HfTcBeB in Amm2, no. 38 by DFT (r2SCAN) -> heat of formation -0.64 eV atom⁻¹